Calculated properties

Within r²SCAN+rVV10, CsInNpSe3 (P21/m) is found to have a magnetization M of 0.60 Bohr magnetons per atom.
Within r2SCAN, ScMnAu₄ (P4/mmm, no. 123) is found to have a magnetization M of 0.00 Bohr magnetons per atom.
Within r2SCAN, SrFe₂Ga₉ (P6/mmm, no. 191) is found to have a magnetization M of 0.00 Bohr magnetons per atom.
Co₂RhSe₄ (P1̄, no. 2) was studied in r2SCAN, where its magnetization M equals 0.00 Bohr magnetons per atom.
Within r2SCAN, TiNb₁₅ (Pm3̄m, no. 221) is found to have a magnetization M of 0.00 Bohr magnetons per atom.
Na₂AlOsO₆ (Fm3̄m, no. 225) was studied in r2SCAN, where its magnetization M equals 0.00 Bohr magnetons per atom.
CsMnGa₂(PO₄)₃·2H₂O (C2/c, no. 15) was studied in r²SCAN+U, where its magnetization M equals 0.20 Bohr magnetons per atom.
Within r2SCAN, CrCo₅ (C2/m, no. 12) is found to have a magnetization M of 0.88 Bohr magnetons per atom.
RhIrAsO₆ (P3̄1c, no. 163) was studied in r2SCAN, where its magnetization M equals 0.11 Bohr magnetons per atom.
Bi2ZnMnO6 (P4mm) was studied in r²SCAN+U, where its magnetization M equals 0.00 Bohr magnetons per atom.
Ti₆IrPd₅ (Immm, no. 71) was studied in r2SCAN, where its magnetization M equals 0.00 Bohr magnetons per atom.
Within r2SCAN, La2Co2Ga2N (C2/m) is found to have a magnetization M of 0.00 Bohr magnetons per atom.
Co2Si(P2O7)2 (C2/c) was studied in r²SCAN+U, where its magnetization M equals 0.00 Bohr magnetons per atom.
Fe₅NiRh₆ (Cmmm, no. 65) was studied in r2SCAN, where its magnetization M equals 1.99 Bohr magnetons per atom.
Within r2SCAN, Hf₂TaFe₅B₂ (P4/mbm, no. 127) is found to have a magnetization M of 0.11 Bohr magnetons per atom.
Within r2SCAN, Sc₂Si (P6̄2m, no. 189) is found to have a magnetization M of 0.64 Bohr magnetons per atom.